zinc-doped GaP with a dopant concentration of 10^19.3 cm⁻³, annealed at 550 °C after growth at 950 °C, an anion share of 0.5 and a hydrogen partial pressure of 10^−1 bar by VASP (PBEsol with hybrid band edges) → log10 p (cm^-3) 19.21, acceptor ionisation energy 0.0451 eV, base-10 logarithm of the equilibrium solubility in cm⁻³ 20.03, supersaturation (μ − μ_sat) -0.154 eV
CuI doped to 10^16.5 cm⁻³ with sodium and grown at 340 °C with the anion chemical potential a fraction 0.75 of the way from the anion-poor to the anion-rich limit by HSE (33% exact exchange) defect energies in mass action → log10 p (cm^-3) 20.11, decimal logarithm of the compensation charge density in cm⁻³ 13.75, base-10 logarithm of the equilibrium solubility in cm⁻³ 14.53, supersaturation (μ − μ_sat) 0.240 eV
InSe co-doped with 10^17.28 cm⁻³ Cd and 10^20.5 cm⁻³ Te and grown at 650 °C with an anion share of 0.71 by HSE06 defect energies in mass action → log10 p (cm^-3) 16.66, decimal logarithm of the compensation charge density in cm⁻³ 16.48, base-10 logarithm of the equilibrium solubility in cm⁻³ 17.49, supersaturation (μ − μ_sat) -0.0587 eV
ZnTe, doped with 10^16.7 cm⁻³ Cu, grown at 925 °C with anion share 0.79 by HSE (33% exact exchange) defect energies in mass action → log10 p (cm^-3) 17.53, base-10 logarithm of the equilibrium solubility in cm⁻³ 21.31, supersaturation (μ − μ_sat) -1.43 eV